We ran LAK on r2SCAN geometries on In-doped 3C-SiC (F-43m, 7.6×10²⁰ cm⁻³, 1.56% of C sites substituted) (non-SOC calculation, ordered array of neutral impurities, host at its undoped r2SCAN lattice constants) (remark: not checked against measurements) and found that its calculated mean energy of the minority-spin In p level in the gap (above the valence band edge) is 1.79 eV, its calculated bottom of the minority-spin In p level in the gap (above the valence band edge) is 1.44 eV, its calculated top of the minority-spin In p level in the gap (above the valence band edge) is 2.07 eV, its filling of the minority-spin In p level in the gap is 67 % and its share on In of the minority-spin In p level in the gap is 31 %.

When 3C-SiC (space group F-43m) doped with 1.8×10²¹ cm⁻³ In occupying 3.7% of the C sites (non-SOC calculation, ordered array of neutral impurities, host at its undoped r2SCAN lattice constants) is calculated with LAK on r2SCAN geometries (remark: not checked against measurements), the calculated mean energy of the minority-spin In p level in the gap (above the valence band edge) is 1.99 eV, the calculated bottom of the minority-spin In p level in the gap (above the valence band edge) is 1.17 eV, the calculated top of the minority-spin In p level in the gap (above the valence band edge) is 2.59 eV, the filling of the minority-spin In p level in the gap is 71 % and the share on In of the minority-spin In p level in the gap is 31 %.